compound	space group	method	result
Cs3Pm2TbSe6	C2/m	r²SCAN+rVV10	electron mass (along a) 0.44 m_e; electron mass (along b) 0.44 m_e; electron mass (normal to the ab plane) 0.59 m_e
monoclinic SrCuCrS3	P2_1/m	r2SCAN	electron mass (along b) 1.0 m_e; electron mass (along c) 13 m_e; electron mass (normal to the bc plane) 19 m_e